## boron nitride (BN) (F$\bar{4}$3m, No. 216), (Va$_{B}$–Si$_{B}$) defect complex, most favourable atomic arrangement for each defect charge
HSE06 results
remark: not checked against measurements
(-1/-2) thermodynamic transition level above the valence band edge: 2.98 eV
pressure coefficient of ε(-1/-2) − E$_{V}$: 6 meV/GPa
pressure derivative of the (-1/-2) level depth below the conduction-band minimum: -3 meV/GPa

## NH$_{2}$/NH-terminated β-Si$_{3}$N$_{4}$(10$\bar{1}$0) (4.5 and 4.5 nm⁻², respectively), recoil ejection of N from the surface, N sitting 2.70 Å below the top atom, 3-fold coordinated to substrate Si, one run after a 17.59 eV kick straight out along the normal, lateral cell area 1.32 nm², 0 K
r2SCAN molecular dynamics results
potential energy change at 47.71 fs: 13.17 eV
potential energy change at 59.71 fs: 13.80 eV
potential energy change at 71.71 fs: 14.17 eV